Computed values

* Sn2InCuLi4 (R-3m, No. 166): PET-MAD-S 1.6 (machine-learned potential) lowest zone-centre optic mode frequency (negative when imaginary) 28.14 1/cm
* La3AlP (Pm-3m): PET-MAD-S 1.6 (machine-learned potential) bulk modulus B0 47 GPa